Compound  Symmetry  Method  Density [g/cm³]  Energy above competing phases [meV/atom]  Cohesive energy [eV/atom]  States at Fermi level [per eV per atom]
HfVGe  I4/mmm, No. 139  r2SCAN+rVV10  10.26  14  5.93  0.46